## Hf3PtSe8 (P-3m1), neutral selenium-site vacancy (site 4 of 4), 36-atom host supercell, chemical potentials taken from the elemental phases
r2SCAN+D3(BJ) results
formation energy: 4.15 eV

## Sr3CoC3N3 (P63/m), (0001) surface, film 5.3 angstroms in thickness
DFT (r2SCAN) results
electron affinity: 1.63 eV